First-principles data

formula, symmetry, method, remark, minimum vertical separation between the two highest valence bands near the VBM (HSE06) [eV]
barium hydride, "Fm-3m, cubic", DFT-HSE06, or more, 3.00